First-principles data

an isolated pair of neutral Ne and Sr atoms, lowest electronic state found, relative to the separate atoms; scalar-relativistic Hartree-Fock (remark: not checked against measurements); interaction potential at an internuclear distance of 0.2 Å: 7328.3 eV; interaction potential at an internuclear distance of 0.25 Å: 4618.1 eV; interaction potential at an internuclear distance of 0.3 Å: 3029.5 eV; interaction potential at an internuclear distance of 0.35 Å: 2064.7 eV; interaction potential at an internuclear distance of 0.4 Å: 1461.3 eV; interaction potential at an internuclear distance of 0.45 Å: 1070.9 eV
dissociation of adsorbed CH₃CHCH₂ into adsorbed CH₃CHCH and H on Rh(111); rev-vdW-DF2; C–H distance in the transition state, breaking bond: 1.59 Å; ν_imag of the transition state (magnitude, slab frozen): 781 cm⁻¹; net atomic Bader charges summed over the adsorbate in the transition state: -0.13 e; ZPE correction to the forward barrier: -0.17 eV